SOGGA11 predicts that Ta3SiC (Cmcm) has a ΔE_f of -0.70 eV/atom.
DFT-LDA gives Zr3Ti3Pb2 (P-6m2) (remark: doubtful: it includes the strain energy of another functional's geometry) a ΔE_f of -0.12 eV/atom.
PET-MAD-S 1.6 (machine-learned potential) predicts that In3AlGa2P3Sb3 (P31m) (33% unlike-species pairs, P31m ordering) has a ΔE_f of -0.31 eV/atom.
DFT-LDA predicts that Sc2In2As3F3 (C2) (remark: doubtful: it includes the strain energy of another functional's geometry) has a ΔE_f of -1.74 eV/atom.
r²SCAN gives NaLi2LaBi2 (P-3m1) a ΔE_f of -0.87 eV/atom.
r²SCAN gives TiNiGe (P4/nmm) a ΔE_f of -0.66 eV/atom.
r2SCAN+rVV10 gives Ag7In (Fm-3m) a ΔE_f of -0.03 eV/atom.
r²SCAN gives Mn5NiCo6 (Cmmm) a ΔE_f of -0.10 eV/atom.